When orthorhombic ZnCo2Si (Cmmm) is calculated with MACE-MPA-0 (machine-learned potential), the V/N is 11.2 Å^3/atom.